{"compound": "a-In-Ga-O (cation ratio In:Ga = 3:1)", "system": "O atom (bonded to 4 In; 2.81 Å from the defect) at interstitial H (charge +1; as a hydroxyl; nearest metals Ga at 2.4 Å, In at 2.6 Å, In at 2.7 Å, In at 2.8 Å and In at 3.1 Å)", "method": "r2SCAN", "remark": "such values missed their lab check; a learned potential made the glass; the sign means little, as η is near 1", "quadrupole coupling C_Q of ¹⁷O [MHz]": 1.80, "field-gradient asymmetry η": 0.93}
{"compound": "a-In-Ga-O (cation ratio In:Ga = 2:1)", "system": "O atom (bonded to 4 In; 3.81 Å from the defect) at an O vacancy (charge +2; the missing O was bonded to 2 In and 1 Ga; nearest metals Ga at 2.6 Å, In at 2.6 Å, In at 2.8 Å, In at 3.2 Å and In at 3.4 Å)", "method": "HSE06 on r²SCAN geometries", "remark": "such values missed their lab check; a learned potential made the glass; includes a lasting rearrangement of the glass", "quadrupole coupling C_Q of ¹⁷O [MHz]": -3.19}
{"compound": "amorphous In-Zn oxide (In:Zn = 1:1)", "system": "O atom (bonded to 3 In and 1 Zn at 2.00 to 2.31 Å), defect-free, quenched sample 7", "method": "r2SCAN", "remark": "such values missed their lab check; a learned potential made the glass", "quadrupole coupling C_Q of ¹⁷O [MHz]": 2.84, "field-gradient asymmetry η": 0.67}
{"compound": "a-In-Ga-O (cation ratio In:Ga = 1:5)", "system": "O atom (bonded to 2 In and 1 Ga at 1.84 to 2.23 Å), defect-free, quenched sample 6", "method": "HSE06 on r²SCAN geometries", "remark": "such values missed their lab check; a learned potential made the glass", "quadrupole coupling C_Q of ¹⁷O [MHz]": 6.34}
{"compound": "amorphous oxide with a metal composition of In:Ga:Zn = 5:1:3", "system": "O atom (neighbours Ga at 1.89 Å (which has 5 O), In at 2.11 Å (4 O), In at 2.42 Å (6 O), In at 2.61 Å (6 O); 2.82 Å from the defect) at an O vacancy with one H 2.5 Å away (charge -1; as H on metal; the missing O was bonded to 2 In, 1 Ga and 1 Zn; the metals nearest to the vacant site are In at 1.8 Å, In at 1.9 Å, In at 2.7 Å, In at 3.3 Å and Ga at 3.6 Å)", "method": "r2SCAN", "remark": "such values missed their lab check; a learned potential made the glass; it may ionize in a larger cell; metals trap two of the electrons, and in HSE06 such forms are almost never as stable as charge +1", "quadrupole coupling C_Q of ¹⁷O [MHz]": -2.54, "field-gradient asymmetry η": 0.69}
{"compound": "amorphous-phase Ga2O3", "system": "O atom (bonded to 3 Ga at 1.80 to 2.03 Å), defect-free, quenched sample 8", "method": "HSE06 on r²SCAN geometries", "remark": "such values missed their lab check; a learned potential made the glass", "quadrupole coupling C_Q of ¹⁷O [MHz]": 5.19}
{"compound": "amorphous In-Zn oxide (In:Zn = 2:1)", "system": "O atom (bonded to 3 In and 1 Zn at 2.06 to 2.30 Å), defect-free, quenched sample 6", "method": "r2SCAN", "remark": "such values missed their lab check; a learned potential made the glass", "quadrupole coupling C_Q of ¹⁷O [MHz]": 1.45, "field-gradient asymmetry η": 0.67}
{"compound": "amorphous In-Ga-Zn oxide (In:Ga:Zn = 5:1:6)", "system": "O atom (bonded to 1 Ga and 2 Zn; 1.74 Å from the defect) at interstitial H (charge -1; as a hydroxyl; nearest metals Zn at 2.5 Å, Zn at 2.6 Å, Ga at 2.6 Å, Zn at 2.7 Å and Zn at 3.0 Å)", "method": "r2SCAN", "remark": "such values missed their lab check; a learned potential made the glass; it may ionize in a larger cell; metals trap two of the electrons, and in HSE06 such forms are almost never as stable as charge +1; includes a lasting rearrangement of the glass", "quadrupole coupling C_Q of ¹⁷O [MHz]": 4.26, "field-gradient asymmetry η": 0.56}
{"compound": "amorphous oxide with a metal composition of In:Ga:Zn = 1:1:4", "system": "O atom (bonded to 3 Zn at 1.94 to 1.95 Å), defect-free, quenched sample 6", "method": "r2SCAN", "remark": "such values missed their lab check; a learned potential made the glass; the sign means little, as η is near 1", "quadrupole coupling C_Q of ¹⁷O [MHz]": 2.10, "field-gradient asymmetry η": 0.97}
{"compound": "amorphous oxide with a metal composition of In:Ga:Zn = 3:2:1", "system": "O atom (bonded to 1 In and 2 Ga; 2.86 Å from the defect) at an O vacancy (charge +2; the missing O was bonded to 2 In, 1 Ga and 1 Zn; nearest metals In at 2.5 Å, Zn at 2.5 Å, In at 2.6 Å, Ga at 3.1 Å and Ga at 3.1 Å)", "method": "LAK on r²SCAN geometries", "remark": "such values missed their lab check; a learned potential made the glass; the sign means little, as η is near 1", "quadrupole coupling C_Q of ¹⁷O [MHz]": 4.33}
{"compound": "amorphous oxide with a metal composition of In:Ga:Zn = 1:4:1", "system": "O atom (bonded to 2 Ga and 2 Zn; 2.93 Å from the defect) at an O vacancy (charge 0; the missing O was bonded to 1 In, 1 Ga and 2 Zn; nearest metals Zn at 1.7 Å, In at 1.7 Å, Zn at 1.8 Å, Ga at 2.4 Å and Ga at 3.6 Å)", "method": "HSE06 on r²SCAN geometries", "remark": "such values missed their lab check; a learned potential made the glass", "quadrupole coupling C_Q of ¹⁷O [MHz]": -1.77}
{"compound": "amorphous oxide with a metal composition of In:Ga:Zn = 1:1:2", "system": "O atom (bonded to 2 In and 2 Zn; 3.64 Å from the defect) at interstitial H (charge -1; as a hydroxyl; nearest metals Zn at 2.4 Å, In at 2.6 Å, In at 2.7 Å, Ga at 2.9 Å and Zn at 2.9 Å)", "method": "LAK on r²SCAN geometries", "remark": "such values missed their lab check; a learned potential made the glass; it may ionize in a larger cell; metals trap two of the electrons, and in HSE06 such forms are almost never as stable as charge +1; includes a lasting rearrangement of the glass; the sign means little, as η is near 1", "quadrupole coupling C_Q of ¹⁷O [MHz]": -1.38}
{"compound": "a-In-Ga-O (cation ratio In:Ga = 1:2)", "system": "O atom (bonded to 3 Ga; 3.61 Å from the defect) at interstitial H (charge -1; as a hydroxyl; nearest metals Ga at 2.3 Å, Ga at 2.5 Å, Ga at 2.5 Å, Ga at 2.6 Å and In at 3.0 Å)", "method": "HSE06 on r²SCAN geometries", "remark": "such values missed their lab check; a learned potential made the glass; metals trap two of the electrons, and in HSE06 such forms are almost never as stable as charge +1; includes a lasting rearrangement of the glass", "quadrupole coupling C_Q of ¹⁷O [MHz]": 4.73}
{"compound": "amorphous Ga-Zn oxide (Ga:Zn = 1:2)", "system": "O atom (neighbours Ga at 1.77 Å (which has 3 O), Zn at 1.98 Å (4 O), Zn at 2.04 Å (4 O); 3.35 Å from the defect) at an O vacancy (charge +2; the missing O was bonded to 1 Ga and 2 Zn; nearest metals Zn at 1.7 Å, Ga at 2.6 Å, Zn at 3.1 Å, Zn at 3.2 Å and Ga at 3.3 Å)", "method": "LAK on r²SCAN geometries", "remark": "such values missed their lab check; a learned potential made the glass", "quadrupole coupling C_Q of ¹⁷O [MHz]": 5.56, "field-gradient asymmetry η": 0.29}
{"compound": "a-In-Zn-O (cation ratio In:Zn = 5:1)", "system": "O atom (bonded to 3 In; to 4 In without the defect; 1.37 Å from the defect) at interstitial H (charge -1; as a hydroxyl; nearest metals Zn at 2.4 Å, In at 2.6 Å, In at 2.6 Å, In at 2.7 Å and In at 2.9 Å)", "method": "LAK on r²SCAN geometries", "remark": "such values missed their lab check; a learned potential made the glass; metals trap two of the electrons, and in HSE06 such forms are almost never as stable as charge +1; includes a lasting rearrangement of the glass", "quadrupole coupling C_Q of ¹⁷O [MHz]": 3.33}
{"compound": "amorphous Ga-Zn oxide (Ga:Zn = 1:1)", "system": "O atom (bonded to 2 Ga and 1 Zn; 3.00 Å from the defect) at an O vacancy (charge 0; the missing O was bonded to 2 Ga and 1 Zn; nearest metals Ga at 1.5 Å, Ga at 1.7 Å, Ga at 3.5 Å, Ga at 3.6 Å and Zn at 3.6 Å)", "method": "HSE06 on r²SCAN geometries", "remark": "such values missed their lab check; a learned potential made the glass; includes a lasting rearrangement of the glass", "quadrupole coupling C_Q of ¹⁷O [MHz]": 4.95}